dolomite-type SrSn(BO3)2 (R-3) | r²SCAN | least Grüneisen parameter of a zone-centre line above 50 cm⁻¹: -0.19 | highest zone-centre line's Grüneisen parameter: 0.52 | highest zone-centre line's slope with pressure: 5.86 cm⁻¹ per GPa | highest vibration at Γ, without the longitudinal shift: 1241 cm⁻¹ | slope with pressure of the highest Raman-active line: 6.17 cm⁻¹ per GPa | bulk modulus under hydrostatic pressure: 110 GPa